{"compound": "bcc antimony", "system": "at 2 GPa", "method": "HSEsol", "computed VBM–CBM gap [eV]": 0.00, "experiment": "Sb (amorphous) at ambient pressure: band gap = 0.1 eV"}
{"compound": "monoclinic NbNO2F6", "space_group": "C2/m", "system": "at 1 GPa", "method": "DD-RSH-CAM", "computed VBM–CBM gap [eV]": 10.05}